First-principles data

The reaction N-H* + Ru(EtCp)(dmpd) → N-Ru(dmpd)* + EtCpH (Ru(EtCp)(dmpd) = (2,4-dimethylpentadienyl)(ethylcyclopentadienyl)ruthenium) at a full inhibitor layer of butanal (bound by butanal → C4H8O*; 0.9 per nm²) on amorphous Si₃N₄ film surface with NH₂ and NH site densities of 4.3 and 4.3 nm⁻², respectively (1.16 nm² of surface per supercell) was studied in r2SCAN+rVV10 (remark: not checked against measurements; its edge-sharing tetrahedra may be unusually reactive; one patch of a glass that a learned potential made; the slab has a lower form), where its TS energy relative to separated reactants equals 1.04 eV, its transition-state destabilization by the inhibitor (positive if raised), inhibited minus uninhibited surface at their respective best sites equals -0.06 eV, its ΔE, separated reactants → adsorbed products equals 0.41 eV and its energy of the separated products relative to the separated reactants equals 1.95 eV. Within ωB97M-V//r2SCAN+rVV10, the reaction [C4H7O2]* + Hf(NMe2)4 → NMe2* + [C4H7O2]Hf(NMe2)3 (Hf(NMe2)4 = tetrakis(dimethylamido)hafnium) at a full inhibitor layer of butanoic acid (bound by nPrCOOH + OH* → C4H7O2* + H2O; 3.4 per nm²), less one molecule per cell, on amorphous SiO₂ film surface with an areal OH density of 4.1/nm² (1.45 nm² of surface per supercell) (remark: not checked against measurements; a higher saddle may lie on the way; an unconfirmed saddle; one patch of a glass that a learned potential made; the slab has a lower form) is found to have a TS energy relative to separated reactants of 0.00 eV and an activation energy from the adsorbed state of 1.09 eV. Within r2SCAN with a full core hole, a hydroxyl's O at interstitial H (charge +1) in a-InGaO (In:Ga = 3:1) (remark: such values missed their lab check; a learned potential made the glass; some sites aren't minima in HSE06; some sites include a lasting rearrangement of the glass) is found to have a first-moment (centroid) shift ΔE of the O K-edge absorption versus the same atom in the defect-free host, mean for 16 sites of 0.99 eV, an O K-edge absorption centroid shift relative to the same atom without the defect, minimum over 16 sites of 0.69 eV, a highest value over 16 sites of the oxygen K-edge X-ray absorption centroid shift, referenced to the same atom without the defect of 1.50 eV, a 1σ spread in the O K-edge centroid shift across 16 sites of 0.21 eV, a mean O K-edge XAS centroid shift for the 4 sites bonded to 2 In and 1 Ga, relative to the same atom in the defect-free structure of 0.96 eV and a shift of the centroid of the O K-edge absorption (relative to the same atom without the defect, mean over the 9 sites where it's bonded to 3 In) of 1.02 eV. A Pt atom (in C8H13Pt; bonded to 3 C, and to 3 Mo of the surface) of the adsorbed product of the step Pt(MeCp)Me3 → Pt(MeCp)Me2* + Me* on clean Mo(110) (adsorbate coverage of 0.89 per nm²) was studied in PBEsol ΔSCF on r2SCAN+rVV10 geometries (remark: not checked against measurements; the product may have lower forms; less sure for a transition metal in a compound), where its core-level Pt 4f7/2 binding-energy shift (relative to Pt bonded to 8 C in gaseous Pt(MeCp)Me3, after adding the adsorbate-free surface's work function) equals -1.94 eV. Within HSE06-D3(BJ)//r2SCAN+rVV10, the reaction Ba* + F* + Al(CH3)3(g) → Ba(CH3)* + AlF(CH3)2(g) at a top Ba atom (originally bonded to 7 F) on (111)-oriented BaF₂ surface (periodic surface cell, 1.48 nm² in area) (remark: not checked against measurements) is found to have a reaction energy for uptake of the ligand of 0.99 eV. Within optB88-vdW//r2SCAN+rVV10, the reaction O-H* + MoCl5 → O-MoCl4* + HCl at a full inhibitor layer of trimethoxy(propyl)silane (bound by Si(nPr)(OMe)3 + H* → SiC5H13O2* + CH4O; 2.0 per nm²), less one molecule per cell, on amorphous TiO₂ film surface with an areal OH density of 4.1/nm² (1.46 nm² of surface per supercell) (remark: not checked against measurements; one patch of a glass that a learned potential made) is found to have a TS energy relative to separated reactants of -0.44 eV, an activation energy from the adsorbed state of 1.11 eV, a transition-state destabilization by the inhibitor (positive if raised), inhibited minus uninhibited surface at their respective best sites of 0.46 eV, a ΔE, separated reactants → adsorbed products of -1.19 eV and an energy of the separated products relative to the separated reactants of -0.78 eV. rutile-phase TiO₂ doped substitutionally with 1 Lu in place of Ti and interstitially with 1 H per 8 formula units (minimum-energy configuration among those examined, no residual stress, sp. gr. P1, rutile parent-cell axes (a ≤ b)) was studied in r2SCAN+rVV10 (remark: this method missed its lab check; undoped rutile TiO2 comes out much too soft), where its soft-mode frequency ωs in the a direction equals 171 cm^-1, its soft-mode frequency along the b axis equals 171 cm^-1, its soft-mode frequency along the c axis equals 101 cm^-1, its soft-mode share of the a-axis lattice permittivity equals 0.63, its b-axis soft-mode contribution normalized to the b-axis ionic dielectric constant equals 0.60 and its proportion of the ionic dielectric response along c arising from the soft phonon equals 0.20. Within rev-vdW-DF2, dissociation of adsorbed cyclo[CH(SiH₂)CHCHCHCH] into cyclo[CH(SiH)CHCHCHCH]* and H* on Co/Si-terminated CoSi₂(110) (remark: this method missed its lab check; the saddle has no imaginary mode on a rigid slab) is found to have an ETS − EIS, with the adsorbed reactant as initial state of 0.24 eV. Within r²SCAN, an O atom (bonded to 2 In, 1 Ga and 1 Zn; 2.31 Å from the defect) at an O vacancy (charge +2; the missing O was bonded to 2 In, 1 Ga and 1 Zn; nearest metals Zn at 1.9 Å, Ga at 2.0 Å, In at 2.3 Å, In at 3.1 Å and In at 3.6 Å) in low-density amorphous structure of InGaZnO₄ at 5.24 grams per cubic centimetre (remark: not checked against measurements; a learned potential made the glass; includes a lasting rearrangement of the glass; without the cell's charged background, about 0.2 eV higher per unit of positive charge; with the core hole its sign may differ) is found to have an initial-state chemical shift of the O 1s binding energy from its mean in the defect-free film of 0.59 eV and an initial-state O 1s core-level binding energy shift relative to the same atom in the defect-free structure of 0.32 eV. Within rev-vdW-DF2, the reaction Ir(CH2CHCHCH2)(Cp)* + O* → Ir(CH2CHCHCH2)* + cyclo[CH(O)CHCHCHCH]* on Ir(211) (remark: this method puts whole depositions too far uphill) is found to have a reaction energy for separately adsorbed reactants and products of -0.95 eV. Within RPBE//rev-vdW-DF2, Al(C₂H₅)₂Cl* → Al(C₂H₅)₂* + Cl* on Al/Co-terminated CoAl(110) (remark: the top lies below the separated reactants or products) is found to have an ETS − EIS, with the adsorbed reactant as initial state of -0.13 eV and a transition-state energy relative to the gas-phase reactant of -0.53 eV. an isolated pair of neutral Xe and Bi atoms (lowest electronic state found, relative to the separate atoms) was studied in scalar-relativistic CCSD(T) (remark: not checked against measurements; lacks spin-orbit coupling, which matters here), where its interatomic potential at 1.2 Å equals 179.4 eV, its interatomic potential at 1.3 Å equals 123.3 eV, its interatomic potential at 1.4 Å equals 86.25 eV, its interatomic potential at 1.5 Å equals 61.10 eV, its interatomic potential at 1.6 Å equals 43.63 eV and its interatomic potential at 1.8 Å equals 22.50 eV.